DFT results

Within PBEsol-1/2 on O 2p and Zn 3d, SrZn₂O₃ [Immm] (shells: O 2p Zn 3d) is found to have a ΔEg (smallest vertical gap minus band gap, PBEsol-1/2 on the O 2p and Zn 3d shells) of 0.48 eV.